Calculated properties

formula, method, Ge height above the topmost atoms of the clean surface [Å], off-center displacement of Ge [Å], shortest Ge–Ru distance [Å], net Bader charge of Ge [e], maximum host-atom displacement Δr_max [Å]
Ru(101̄0) with one top-layer Ru atom replaced by Ge, rev-vdW-DF2, 0.07, 0.07, 2.63, 0.09, 0.08